Computed values

- β-Si$_{3}$N$_{4}$, germanium–vacancy complex ($\mathrm{Ge_{Si}}$–$\mathrm{v_{Si}}$), charge -1, spin 1/2, about C1 symmetry, nucleus: N with 2 Si at 1.69 Å, with the most spin: r2SCAN on HSE06 geometries (remark: in a test radical the isotropic part was over 25% off the all-electron value) ¹⁴N isotropic hyperfine coupling constant 52.6 MHz, ¹⁴N anisotropic hyperfine constant b (A∥ = a + 2b) 35.2 MHz